First-principles data

Formula, Symmetry, Theory, Remark, Mean high-frequency relative permittivity, Zero-frequency electronic refractive index (directional average)
In6P2As3Sb, P-4m2, AK13, doubtful, 10.86, 3.295
In2BiSbS6, #31, GGA-PBEsol, -, 10.40, 3.225
Ga4SiO8, C2/m, r²SCAN, -, 3.469, 1.863
RbZnI3, #36, GGA-PBEsol, -, 3.712, 1.927